Calculated properties

| crystal | space group | system | functional | result |
|---|---|---|---|---|
| FeMgF4 | C2/c, No. 15 | Cl(F) (next to 1 Fe and 2 Mg), 1 in 16 | M05-2X | calculated occupied-unoccupied gap 8.270 eV; total spin moment per cell 16 μ_B; maximum spin magnetic moment on a single atom 3.776 μ_B |
| bismuth oxytelluride | I4/mmm, No. 139 | As(Te), 1 in 5 | r2SCAN meta-GGA | calculated occupied-unoccupied gap 0.000 eV |
| AlGa5P6 | Pmm2, No. 25 | Al(P)^{0} (site 2 of 4), 24-atom cell | DFT (PBEsol) | calculated occupied-unoccupied gap 0.000 eV |
| ordered In0.5Ga0.5P | R-3m, No. 166 | In(P)^{0} (next to 1 P), 32-atom cell | HSE06 hybrid DFT | calculated occupied-unoccupied gap 0.000 eV |